freestanding (011)-oriented HfO₂ thin film 8 cation layers thick, cut from the ferroelectric orthorhombic Pca2_1 phase, c-axis polarization, 1 H₂O added to each side of the slab, in-plane cell area 37 Å² | r2SCAN on r2SCAN+rVV10 geometries (remark: the same calculation in r2SCAN+rVV10 missed its lab check; includes the effect of the field from its faces' net charge; rough, as the bare film leaves this phase) | integral adsorption energy per H₂O, starting from the uncovered film (negative for exothermic uptake): -1.102 eV